Simulation summary

* fcc Rh(111) with one surface Rh vacancy per cell, A = 100 Å² per surface cell: DFT (r2SCAN) (remark: not checked against measurements) fraction of reflected electrons with conserved in-plane wavevector 0.63, electron band-switching probability on reflection 0.37